First-principles data

| Formula | Symmetry | Case | Method | Remark | Result | experiment |
|---|---|---|---|---|---|---|
| MoS2Te2W | Cm, No. 8 | - | rev-vdW-DF2 | - | electron effective mass 0.56 electron masses | - |
| trigonal Te | P3121 | (0001) surface, 6.0 Å film | PBE+D3(BJ) | - | ionization energy 5.49 eV | Te (P3121): ionisation energy = 4.9 eV (photoemission threshold) |
| Bi2Ca | - | (001) film, approximately 9 Å thick | LDA | doubtful | density of states within about 0.2 eV of the Fermi level 0.433 states/eV per atom | - |
| Cd2Hg2Zn4P4Br3Cl | Fmm2 | - | LDA | doubtful: it includes the strain energy of another functional's geometry | formation energy -0.44 eV per atom | - |
| Cd2PSbSr | P3m1, No. 156 | - | MACE-MPA-0 (machine-learned potential) | - | shear modulus (Hill average) 21.08 GPa; Young's modulus (Hill average) 54.14 GPa; elastic constant C11 73.40 GPa; elastic constant C12 32.90 GPa; elastic constant C13 24.32 GPa; elastic constant C33 67.36 GPa | - |
| (11-20) AlH3 surface | R-3c, No. 167 | 11.2 Å thick | AM05 | doubtful: it includes the strain energy of another functional's geometry | surface energy 0.57 J/m² | - |
| (0001) Ag3Au surface | P6_3/mmc, No. 194 | 7.0 Å thick | RPBE | - | calculated band gap 0.00 eV | - |
| Al4GaInN6 | Cm, No. 8 | O_N (site 1 of 6), 1 out of 24 | r2SCAN | - | substitution energy -0.49 eV | - |